- InTiTe$_2$ in P$\bar{3}$m1: r2SCAN+rVV10 mean imaginary part of the interband dielectric function from 800 to 2500 nm 12
- TaFeNiRu in Pmmm: r2SCAN meta-GGA mean imaginary part of the interband dielectric function from 800 to 2500 nm 30
- LaAuGa$_2$ in Cmcm: r2SCAN meta-GGA mean imaginary part of the interband dielectric function from 800 to 2500 nm 36
- La$_2$Sc$_2$Sn$_2$O in I4/mmm: r2SCAN meta-GGA mean imaginary part of the interband dielectric function from 800 to 2500 nm 18
- Hf4RhZn in P4/mmm: r2SCAN meta-GGA mean imaginary part of the interband dielectric function from 800 to 2500 nm 32
- Sc3C2 in R-3c: r2SCAN meta-GGA mean imaginary part of the interband dielectric function from 800 to 2500 nm 9.6
- MoPd$_4$Pt$_4$ in I4/mmm: r2SCAN meta-GGA mean imaginary part of the interband dielectric function from 800 to 2500 nm 75
- Y$_3$Rh$_4$Sn in R$\bar{3}$m: r2SCAN meta-GGA mean imaginary part of the interband dielectric function from 800 to 2500 nm 38
- Sc$_4$Ru$_5$Al in P4/mmm: r2SCAN meta-GGA mean imaginary part of the interband dielectric function from 800 to 2500 nm 19
- Pd$_5$InS in P4/mmm: r2SCAN meta-GGA mean imaginary part of the interband dielectric function from 800 to 2500 nm 38
- La$_6$IrPt$_2$Br$_3$ in C2/m: r2SCAN+rVV10 mean imaginary part of the interband dielectric function from 800 to 2500 nm 17
- Pt$_2$RhSb in Cmmm: r2SCAN meta-GGA mean imaginary part of the interband dielectric function from 800 to 2500 nm 29
- Pt$_5$Cu$_2$ in C2/c: r2SCAN meta-GGA mean imaginary part of the interband dielectric function from 800 to 2500 nm 81
- Sc$_2$RuCu in P4/mmm: r2SCAN meta-GGA mean imaginary part of the interband dielectric function from 800 to 2500 nm 26
- Nb2PdSe4S2 in C2/m: r2SCAN+rVV10 mean imaginary part of the interband dielectric function from 800 to 2500 nm 5.0
- YIrGe$_2$ in Immm: r2SCAN meta-GGA mean imaginary part of the interband dielectric function from 800 to 2500 nm 24